Pmc21 MgZnO₂ doped with 1.3×10^21 cm^-3 Sb on Zn sites (6.25% substitution), ordered alloy, periodic array of neutral dopants, at the undoped r2SCAN lattice, site symmetry m, no spin-orbit coupling / TASK on r2SCAN geometries (remark: not checked against measurements; another form is close in energy, and other methods may prefer it; dopant states pin the Fermi level, so the carrier count is an estimate) / mean energy of the lowest Sb p level in the conduction band (above the valence band edge) 5.05 eV / bottom of the lowest Sb p level in the conduction band (above the valence band edge) 4.79 eV / top of the lowest Sb p level in the conduction band (above the valence band edge) 5.44 eV / filling of the lowest Sb p level in the conduction band 0.0 % / share on Sb of the lowest Sb p level in the conduction band 44 %